TiTaO4 (P-4m2, No. 115)
functional: DFT-PBE
DOS within ~0.2 eV of EF: 0.714 states/eV per atom
spin polarization near EF: 82.82 %
highest spin magnetic moment among all atomic sites: 0.694 Bohr magnetons